formula & space group & system & method & lowest optical phonon at the zone centre (negative if imaginary) [cm⁻¹] \\
\hline
MnFe2 & P-3m1 & -1.5% biaxial strain in the (0001) plane & PET-OMat-S (machine-learned potential) & 114.1 \\